Calculated properties

compound, symmetry, method, result
Sr2InBiO2Te3, "Cm, No. 8", SevenNet-l3i5 (machine-learned potential), shear modulus (Hill average) 13.50 GPa; Young's modulus (Hill average) 35.72 GPa; Poisson's ratio (Hill average) 0.323; longitudinal speed of sound in a polycrystal 2.972 km/s; transverse speed of sound in a polycrystal 1.520 km/s; elastic Debye temperature 165.3 K
bismuth dioxide, "P42/mnm, No. 136", r2SCAN, density 8.657 g/cm³; mean distance to the nearest neighbour 2.224 Å; lattice constant a 5.109 Å; lattice constant c 3.542 Å; shortest distance from Bi to another atom 2.224 Å
Mg3Rh4Ga, "P4/mmm, No. 123", MACE-MPA-0 (machine-learned potential), shear modulus (Hill average) 66.33 GPa; Young's modulus (Hill average) 168.5 GPa; elastic constant C11 200.6 GPa; elastic constant C12 87.96 GPa; elastic constant C13 84.72 GPa; elastic constant C33 183.6 GPa
YPdHg, "P-62m, No. 189", PET-MAD-S 1.6 (machine-learned potential), energy of formation -0.78 eV/atom